DFT results

r2SCAN, against HSE06's band edges gives In on Ti's site in Ti3GeO8 in C222 a donor ionization energy of 3.05 eV, a depth of the deepest CTL from the closest band edge of 1.01 eV and an ionisation energy E$_{A}$ of the indium acceptor measured from the valence-band edge of 1.01 eV.

r2SCAN+U gives KCuF$_{4}$ (potassium copper fluoride) in I4/mcm a net spin moment of 0.00 μB per atom.

DFT-r2SCAN predicts that YBi2O4Cl in P4/mmm has a shear modulus of elasticity of 41 GPa and a tensile modulus of 104 GPa.

r2SCAN+rVV10 gives the (001) surface plane of TaRuB (tantalum ruthenium boride) in Pmma a work function of 4.94 eV.

DFT-r2SCAN predicts that BaSiP$_{2}$ in C2/c has a V/N of 24.8 A^3/atom.

DFT-r2SCAN gives Hf2TaMn3 in P-3m1 a net spin moment of 0.23 μB per atom.

DFT-r2SCAN gives the (110) surface plane of Mg$_{2}$BN$_{2}$Cl in C2/c a specific surface energy of 0.78 J m-2.

r2SCAN+rVV10 predicts that Zr2N in P42/mnm has a shear modulus of elasticity of 75 GPa and a tensile modulus of 199 GPa.